Formula, Space group, System, Functional, Result, experimental value
LiBeVO4, No. 82, -, DD-r²SCANH, computed electronic band gap 6.83 eV, -
ecandrewsite (zinc metatitanate), -, -, HSE06 hybrid DFT, enthalpy of formation -2.53 eV per atom, formation enthalpy = -2.681 eV/atom (298 K)
CaSe (calcium monoselenide), No. 194, (20-23) face, r2SCAN meta-GGA, surface energy 0.71 J/m^2, -
InTaS2, No. 187, -, r²SCAN+rVV10, ρ_calc 7.50 g/cc; signed distance to the hull of all other phases (positive above) 37 meV/atom; cohesive energy 5.27 eV per atom; electronic DOS g(EF) 0.33 per eV per atom, -
Zr6Pb3C4, No. 187, -, r2SCAN meta-GGA, ρ_calc 8.67 g/cc; signed distance to the hull of all other phases (positive above) 34 meV/atom; cohesive energy 6.41 eV per atom; electronic DOS g(EF) 0.23 per eV per atom, -
Ti3Ru2Pd2, No. 139, -, r2SCAN meta-GGA, shear elastic modulus 81 GPa; Young modulus 215 GPa, -
SrPtSb-type BaPtAs, -, -, r2SCAN meta-GGA, shear elastic modulus 30 GPa; Young modulus 80 GPa, -
CrVO4-type vanadium(III) orthophosphate, No. 63, -, HSE06 hybrid DFT, computed direct band gap 3.20 eV, -